DFT results

r²SCAN-D4//ωB97X-D3(BJ) predicts that the gas-phase ion-pair formation e⁻ + Mg(NH2)2 → Mg(NH2)⁺ + NH2⁻ + e⁻ (remark: not checked against measurements) has a thermodynamic threshold energy at 0 K of 9.99 eV.

transition-state theory on ωB97M(2)//PBE0-D3(BJ) predicts that the gas-phase reaction Ni(MeCp)2 + H2 → Ni(MeCp)H + MeCpH (remark: not checked against measurements; the saddle lies below the separated products; oxidative addition wasn't searched) has a log10 of the rate per molecule in s⁻¹ at a co-reactant partial pressure of 100 Pa and 200 °C of -16.2, a log10 of the rate per molecule in s⁻¹ at a co-reactant partial pressure of 100 Pa and 300 °C of -12.7 and a log10 of the rate per molecule in s⁻¹ at a co-reactant partial pressure of 100 Pa and 400 °C of -10.2.

ωB97X-D3(BJ) gives gaseous Zn(OtBu)⁻ (singlet, anion of: (tert-butoxo)zinc) a Zn–O distance of 2.010 Å.

DD-r²SCAN predicts that the hydrogen–vacancy complex (Hᵢ–V_O) in InGaZnO₄ (No. 10) (cations ordered, O site, first shell of 3 In + 1 Zn with mean distance 2.12 Å, m_tot = 1 μB at q = +2 and 0 μB at q = +1, metastable (not lowest-energy) state at q = +1) (remark: one charge is never the lowest (negative U); the pair isn't bound at some charges; such values missed their lab check) has a reorganisation energy λ for q = +2, starting at the q = +1 equilibrium geometry of 1.39 eV and a reorganisation energy λ for q = +1, starting at the q = +2 equilibrium geometry of 0.94 eV.

RPBE//rev-vdW-DF2 gives CHCHCHCCH(a) → CHCHCH(a) + CHC(a) at the Si-terminated NiSi₂(111) surface (remark: not checked against measurements) a ΔE_rxn (species adsorbed separately) of 0.63 eV.

RPBE//rev-vdW-DF2 predicts that surface decomposition of SiCl₂F₂* to SiClF₂* + Cl* on the Si termination of tetragonal-phase WSi₂(112) (remark: not checked against measurements) has a ΔE_rxn (species adsorbed separately) of -1.29 eV.

PBEsol ΔSCF on r²SCAN+rVV10 geometries predicts that a surface Al atom (bonded to 3 O, and to N of the adsorbate; 0.3 Å above the adsorbate-free surface's top heavy atom) beside intact adsorbed NMe3 on clean α-Al₂O₃(0001) (surface concentration Γ = 0.73 nm⁻²) (remark: its calibration, in a metal, may not carry over) has an Al 2p3/2 core-electron binding energy (CEBE) from the adsorbate-free substrate's vacuum level on a scale anchored to one measured line of 78.03 eV.

ωB97M(2) with measured sublimation enthalpies predicts that Mo(s) formation from Mo(CH₂CHCH₂)₄(g) and 12 HCOOH(g) with 24 CO(g) and 22 H₂(g) as by-products (remark: the same calculation in ωB97M-V missed its lab check) has a ΔrH(298 K) of 16.93 eV.

r²SCAN predicts that Ca on Zr's site next to interstitial H in monoclinic ZrO2 (P21/c) (charge -1, C1 symmetry, local vibrational mode: the 2nd highest of 2, a bend or wag of H across its bond to O) has a ν_harm of 1210 cm-1 and a harmonic wavenumber with deuterium substituted for the hydrogen atom of the defect of 872 cm-1.

HSE predicts that nitrogen on the silicon site (N_Si) in beta-Si₃N₄ (spin-1/2 center with charge 0 and roughly C1 symmetry) has an integrated spin density summed over all N sites of 0.92 electrons and an integrated spin density summed over all Si sites of 0.08 electrons.

scalar-relativistic ωB97M-V predicts that the K + In system (two neutral atoms in free space) (lowest-energy state found, classical scattering from the repulsive branch, as a function of c.m. collision energy) (remark: not checked against measurements) has an elastic momentum-transfer cross section Qm at 100 eV of 4.53 Å², an elastic momentum-transfer cross section Qm at 300 eV of 2.64 Å², an elastic momentum-transfer cross section Qm at 1000 eV of 1.39 Å² and an elastic momentum-transfer cross section Qm at 3000 eV of 0.684 Å².

HSE06 ΔSCF on r²SCAN+rVV10 geometries gives an N atom (in C8H19MoN2O; bonded to C and Mo; accepting an H bond from O) of the adsorbed product of the step O-Mo(NtBu)2(NMe2)* + H2O → O-Mo(NtBu)2(OH)* + HNMe2 (earlier: Mo(NtBu)2(NMe2)2 binds at O-H and loses NMe2 as HNMe2) on α-cristobalite SiO₂(101) surface with 4.9 single silanol groups per nm² (surface concentration Γ = 0.61 nm⁻²) (remark: its lab check passed, but had no case like this; the product may have lower forms) a N 1s core-electron binding energy (CEBE) from the adsorbate-free substrate's vacuum level on a scale anchored to one measured line of 403.07 eV.